Within r²SCAN, trigonal Li$_5$AtCl$_4$ in P3m1, trigonal is found to have an electron mass (in the ab plane) of 0.54 m_e and an electron mass (along c) of 47 m_e.

Within r²SCAN, monoclinic Pb$_3$MgNb$_2$O$_9$ (lead magnesium niobate) in Cm, monoclinic is found to have an electrons per atom (filled shells, O 2p) of 4.9 and a band centre from the valence band top (filled shells, O 2p) of -2.61 eV.

triclinic RhPd$_2$Se$_4$ in P$\bar{1}$, triclinic was studied in r²SCAN, where its unscreened plasma energy of free electrons equals 2.96 eV, its least unscreened plasma energy over polarisations equals 2.69 eV, its lowest plasmon equals 20.25 eV, its plasmonic quality −ε1/ε2 at 633 nm equals 0.01, its sunlight absorbed by an opaque piece equals 44 % and its daylight through a 10 nm film equals 24 %.

Within r²SCAN+U, tetragonal SnFeSbO$_6$ in P4$_2$nm, tetragonal is found to have a log moment slope with log volume of 0.02 and a hydrostatic bulk modulus of 205 GPa.

Within r²SCAN, Zr2Ir2SbAs in Pm is found to have a hole mass (along b) of 0.49 m_e, a hole mass (at 16° from the normal to the ab plane) of 0.58 m_e and a hole mass (at 16° from a) of 0.70 m_e.

Within r²SCAN+rVV10, monoclinic Sr$_4$SbAsI$_2$ in P2/m, monoclinic is found to have an energy above hull of 13 meV/atom, a cohesive energy of 3.70 eV/atom, a density of 4.45 g/cm³ and a formation energy with spin-orbit coupling of -1.626 eV/atom.

Within r²SCAN+rVV10, orthorhombic Au$_2$CaGeSe$_4$ in I222, orthorhombic is found to have a gap slope with pressure of -189 meV/GPa, a theoretical gap slope with log volume of 4.99 eV, a theoretical least direct gap slope with log volume of 4.96 eV and a hydrostatic bulk modulus of 26.4 GPa.

Within r²SCAN, Sc3MgPt2 in Pmc21 is found to have an interband ε2 (3 eV) of 8.7 and an interband ε2 (5 eV) of 10.

La2RuPt3Al4 in P-4m2 was studied in r²SCAN, where its shear modulus equals 39.7 GPa, its Young's modulus equals 108 GPa, its Poisson ratio equals 0.36, its density equals 9.24 g/cm³, its hydrostatic bulk modulus equals 126 GPa and its universal anisotropy index equals 0.03.

tetragonal VHfO$_4$ in I4$_1$md, tetragonal was studied in r²SCAN+U shifted to the HSE06 gap, where its refractive index at 589 nm (across c) equals 2.44 and its refractive index at 589 nm (along c) equals 2.38.

NiRhSe6 in P-1 was studied in r²SCAN, where its mean electron mass equals 2.00 m_e.

Within r²SCAN+U, cubic Fe$_3$CuSr$_4$O$_{12}$ in Im$\bar{3}$m, cubic is found to have a field gradient's asymmetry (Fe) of 0.00.

hexagonal In$_3$PdRh$_2$Mg$_3$ in P$\bar{6}$2m, hexagonal was studied in r²SCAN, where its mean Bader charge (Mg) equals 1.56 e, its mean Bader charge (Rh) equals -1.30 e, its mean Bader charge (Pd) equals -1.99 e and its mean Bader charge (In) equals -0.03 e.

Within r²SCAN, tetragonal AlInNi$_2$ in P4/mmm, tetragonal is found to have a volume of 13.4 Å³/atom.

Within r²SCAN, hexagonal Al$_3$CuRh$_2$Hf$_3$ in P$\bar{6}$2m, hexagonal is found to have an absorption of a small sphere in water (400 to 700 nm) of 13 μm²/μm³ and an absorption of a small sphere in water (700 to 1350 nm) of 3.5 μm²/μm³.

Within r²SCAN, V4Pt2CN in P-3m1 is found to have a colour CIELAB (L*) of 85, a colour CIELAB (a*) of 0.00, a colour CIELAB (b*) of 6 and a colour CIELAB (C*) of 6.